Calculated properties

We ran PBEsol on Cd$_3$BeTe$_4$ (space group Cm, No. 8) (remark: doubtful) and found that its static dielectric constant κ is 11.4.